DFT results

Task: estimate the HSE06 result for a hydrogen–hafnium defect pair (H(i)–Hf(Al)) in 2H-AlN (charge +1, spin 1/2, about Cs symmetry, nucleus: Al with 4 N at 1.88 to 1.90 Å, 3.91 Å from the atom with the most spin, mean of 2 alike) (remark: this charge is never the stable one; the sign means little, as η is near 1).
Answer: ²⁷Al nuclear quadrupole coupling constant (NQCC) 2.00 MHz and EFG asymmetry (V_xx − V_yy)/V_zz 0.91